Crystal & Symmetry & Functional & Remark & Result \\
\hline
tetragonal Mg₂SnGeAs₄ & I4̄, No. 82 & r2SCAN & doubtful & direction-averaged optical dielectric constant 9.895; long-wavelength refractive index n∞ averaged over polarisation directions 3.146 \\
orthorhombic Ga₃AlP₂As₂ & Fmm2, No. 42 & PBEsol & doubtful & direction-averaged optical dielectric constant 11.10; long-wavelength refractive index n∞ averaged over polarisation directions 3.331 \\
trigonal In₂Ga₃AlP₆ & P3m1, No. 156 & PBEsol & doubtful & direction-averaged optical dielectric constant 10.22; Tr(κL)/3 at 300 K 32.44 W m⁻¹ K⁻¹; lattice thermal conductivity κ⊥ (normal to c) at 300 K 38.16 W m⁻¹ K⁻¹; c-axis phonon thermal conductivity κph at T = 300 K 21.00 W m⁻¹ K⁻¹; mean κ_lat of the monoisotopic crystal at T = 300 K 33.20 W m⁻¹ K⁻¹; long-wavelength refractive index n∞ averaged over polarisation directions 3.197 \\
monoclinic NaLiClI & Cc, No. 9 & r2SCAN+D3(BJ) & - & direction-averaged optical dielectric constant 2.590; long-wavelength refractive index n∞ averaged over polarisation directions 1.609 \\